DFT results

Ag2O [P42/nnm], H substituting for O, under -1.6% of biaxial strain in the (001) plane, 1 in 8
functional: PBE
remark: doubtful
substitutional energy: 1.30 eV

ZrN [P63/mmc], O substituting for N, 1 in 18
functional: SevenNet-l3i5 (machine-learned potential)
substitutional energy: -1.76 eV

BaSrPt2As2 [P-3m1], Ca substituting for Ba, 1 in 4
functional: PBEsol
substitutional energy: 0.17 eV

ordered Cd₀.₅Zn₀.₅O [R3m], F atom occupying an O lattice site (FO) (next to 3 Cd and 1 Zn), 1 of 14 replaced
functional: PBE
substitutional energy: -1.13 eV

cubic BaSnO3 [Pm-3m], K substituting for Ba, 1 in 7
functional: SevenNet-0 (machine-learned potential)
substitutional energy: 3.83 eV

hexagonal La₂O₃, Cl atom occupying an O lattice site (ClO) (4-fold site), 1 of 18 replaced
functional: SevenNet-l3i5 (machine-learned potential)
substitutional energy: 3.55 eV

spinel Na₂MoO₄, Ta atom occupying a Mo lattice site (TaMo), 1 of 8 replaced
functional: PBEsol
substitutional energy: 0.62 eV

HfSeTe [P3m1], P atom occupying a Se lattice site (PSe), 1 of 9 replaced
functional: MACE-MPA-0 (machine-learned potential)
remark: doubtful: it includes the strain energy of another functional's geometry
substitutional energy: 1.37 eV

Hf2SSe3 [P-3m1], Bi substituting for S, 1 in 6
functional: r2SCAN+D3(BJ)
remark: doubtful
substitutional energy: 3.81 eV

B2 ScAl [Pm3̄m], Ti atom occupying a Sc lattice site (TiSc), 1 of 16 replaced
functional: r2SCAN
substitutional energy: 0.61 eV

YSc2InN4 [I-4m2], Ge substituting for In, under -0.75% of biaxial strain in the (001) plane, 1 in 5
functional: PBEsol
substitutional energy: 0.93 eV

fluorite-type SrCl₂, Hg atom occupying a Sr lattice site (HgSr), 1 of 16 replaced
functional: PET-OMat-S (machine-learned potential)
substitutional energy: 6.24 eV